Formula & Space group & Case & experimental value & Theory & Result \\
\hline
B11 TiAg & P4/nmm, no. 129 & [110] axis strained uniaxially by +1.6% & unstrained TiAg (tP4, P4/nmm): a = 4.11 Å & DFT (r2SCAN) & cell parameter a 2.909 Å; cell length c 8.128 Å; D$_{calc}$ 7.524 g/cm3; average distance from each atom to its closest neighbor 2.834 Å; d$_{min}$(Ti–first shell) 2.770 Å; longest center-to-vertex distance in the Ti coordination polyhedron 2.949 Å \\
Y$_2$In$_2$Se$_5$S & Cm, no. 8 & [001] axis strained uniaxially by -4.5% & - & r2SCAN+D3(BJ) & cell parameter a 20.21 Å; unit-cell parameter b 4.206 Å; cell length c 6.806 Å; D$_{calc}$ 5.007 g/cm3; average distance from each atom to its closest neighbor 2.619 Å; d$_{min}$(Se–first shell) 2.530 Å \\
Sc$_2$HfCu & P4/mmm, no. 123 & [001] axis strained uniaxially by +1% & - & DFT (r2SCAN) & cell parameter a 3.155 Å; cell length c 8.102 Å; D$_{calc}$ 6.835 g/cm3; average distance from each atom to its closest neighbor 2.903 Å; d$_{min}$(Sc–first shell) 2.819 Å; longest center-to-vertex distance in the Sc coordination polyhedron 3.448 Å \\
Mg3ZnTe4 & P-43m & - & - & DFT (r2SCAN) & cell parameter a 6.380 Å; D$_{calc}$ 4.149 g/cm3; average distance from each atom to its closest neighbor 2.720 Å \\
YCuZnAl2 & I4mm & - & - & DFT (r2SCAN) & cell parameter a 4.066 Å; cell length c 10.65 Å; D$_{calc}$ 5.128 g/cm3; average distance from each atom to its closest neighbor 2.543 Å \\
Be2SnGeP4 & I-4 & -0.5% biaxial strain in the (001) plane & - & hybrid DFT (HSE06) & cell parameter a 5.258 Å; cell length c 10.66 Å; D$_{calc}$ 3.756 g/cm3; average distance from each atom to its closest neighbor 2.230 Å; d$_{min}$(Be–first shell) 2.165 Å; longest center-to-vertex distance in the Be coordination polyhedron 2.191 Å \\
Pb$_2$Fe$_2$OS$_2$F$_2$ & I4/mmm, no. 139 & under biaxial strain of -1% in the (001) plane & - & DFT (r2SCAN) & cell parameter a 3.953 Å; cell length c 18.81 Å; D$_{calc}$ 7.278 g/cm3; average distance from each atom to its closest neighbor 2.355 Å; d$_{min}$(O–first shell) 1.976 Å; longest center-to-vertex distance in the O coordination polyhedron 1.976 Å \\
TiIr & Cmmm & - & - & DFT (r2SCAN) & cell parameter a 5.933 Å; unit-cell parameter b 6.849 Å; cell length c 2.922 Å; D$_{calc}$ 13.43 g/cm3; average distance from each atom to its closest neighbor 2.656 Å \\
VMoN & P4/nmm, no. 129 & - & - & DFT (r2SCAN) & cell parameter a 2.903 Å; cell length c 7.841 Å; D$_{calc}$ 8.088 g/cm3; average distance from each atom to its closest neighbor 2.061 Å \\
InAl$_3$P$_2$As$_2$ & R3m, no. 160 & pressurized to 6 GPa & - & DFT (r2SCAN) & cell parameter a 3.929 Å; cell length c 38.52 Å; D$_{calc}$ 3.942 g/cm3; average distance from each atom to its closest neighbor 2.363 Å; d$_{min}$(In–first shell) 2.457 Å; longest center-to-vertex distance in the In coordination polyhedron 2.568 Å \\
Li$_3$NbO$_4$ (lithium orthoniobate) & I4/mmm, no. 139 & under biaxial strain of -0.75% in the (110) plane & - & DFT (r2SCAN) & cell parameter a 4.098 Å; cell length c 8.390 Å; D$_{calc}$ 4.190 g/cm3; average distance from each atom to its closest neighbor 1.999 Å; d$_{min}$(O–first shell) 1.909 Å; longest center-to-vertex distance in the O coordination polyhedron 2.286 Å \\
Sr4CaTe5 & I4/mmm & - & - & DFT (r2SCAN) & cell parameter a 4.703 Å; cell length c 33.19 Å; D$_{calc}$ 4.653 g/cm3; average distance from each atom to its closest neighbor 3.283 Å \\